First-principles data

crystal  space group  case  theory  result
Al7PSb6  I-4m2  point defect Zn_Al (site 1 of 4), 1 in 14  r2SCAN meta-GGA  cell parameter a 4.267 Å; c lattice constant 42.92 Å; average nearest-neighbor distance at the 4-coordinate dopant site 2.636 Å; volume change per atom -0.405 %
anti-NiAs-type niobium mononitride  -  point defect Ga_Nb, 1 in 24  r2SCAN meta-GGA  cell parameter a 2.969 Å; c lattice constant 5.585 Å; average nearest-neighbor distance at the 6-coordinate dopant site 2.272 Å; volume change per atom 0.005 %
Zr-Pt-Cu compound ZrPt6Cu  P4/mmm  -  r2SCAN meta-GGA  cell parameter a 3.958 Å; c lattice constant 7.838 Å
perovskite potassium iron trifluoride  -  point defect Sr_K, 1 in 8  r2SCAN meta-GGA  cell parameter a 4.116 Å; average nearest-neighbor distance at the 12-coordinate dopant site 2.775 Å
lanthanum palladium silver phosphide (La2Pd3AgP4)  P-4m2  point defect As_P (site 3 of 3), 12.5% As  r2SCAN meta-GGA  cell parameter a 4.385 Å; c lattice constant 9.726 Å; average nearest-neighbor distance at the 5-coordinate dopant site 2.655 Å; volume change per atom 1.235 %
orthorhombic BaH4P2O8  -  -  r2SCAN meta-GGA  cell parameter a 7.803 Å; lattice parameter b 10.31 Å; c lattice constant 8.570 Å
strontium lutetium oxide (Sr3Lu4O9)  R3  point defect Ti_Lu (site 3 of 4), 1 in 8  HSE06 hybrid DFT  cell parameter a 5.832 Å; c lattice constant 24.58 Å; average nearest-neighbor distance at the 6-coordinate dopant site 2.108 Å; volume change per atom -2.080 %
YDS  P2_1/m  point defect Fe_Si (site 1 of 2), 1 in 8  HSE06 hybrid DFT  cell parameter a 5.022 Å; lattice parameter b 8.110 Å; c lattice constant 7.383 Å; average nearest-neighbor distance at the 4-coordinate dopant site 1.764 Å; volume change per atom 0.524 %